anosovite-type tritantalum pentanitride, substitutional scandium impurity at the tantalum site, 4c site, 6-fold coordinated by nitrogen, average site–N distance 2.08 Å by DD-RSH-CAM -> distance between Sc and its nearest neighbor N in the +3 charge state 2.08 Å, displacement of Sc from the lattice site in charge state +3 0.29 Å, distance between Sc and its nearest neighbor N in the +2 charge state 2.12 Å, displacement of Sc from the lattice site in charge state +2 0.14 Å, distance between Sc and its nearest neighbor N in the -2 charge state 2.12 Å, displacement of Sc from the lattice site in charge state -2 0.01 Å